According to r2SCAN meta-GGA, ordered Ta₀.₅Nb₀.₅WMo₄ (P1̄) has a formation energy of -0.08 eV per atom. According to DFT (PBEsol), SrAuSn2Si (I4mm) has a formation energy of -0.46 eV per atom. According to PBEsol+D3, BaSr2As2 (P-3m1) has a formation energy of -1.22 eV per atom. According to r2SCAN meta-GGA, intermetallic SrHfIr₂Al (I4̄m2) has a formation energy of -0.80 eV per atom.